ordered Al0.5Ga0.5As (Cm), (010) facet, 17.9 Å thick layer / rVV10 / theoretical electronic band gap 1.17 eV
TaSiC2 (R3m), neutral Si-on-Ta antisite, 28-atom cell, from the pure elements / PET-OMAD-S (machine-learned potential) / E_f -0.01 eV
ordered Ga0.5Al0.5Sb (P-4m2) / PBE / Voigt–Reuss–Hill shear modulus 29.29 GPa / Young's modulus (Voigt–Reuss–Hill average) 73.09 GPa / elastic constant C11 92.36 GPa / elastic constant C12 18.36 GPa / elastic constant C13 34.23 GPa / elastic constant C33 76.04 GPa
Si3CGe2 (P3m1) / MACE-MPA-0 (machine-learned potential) / E_form 0.31 eV atom⁻¹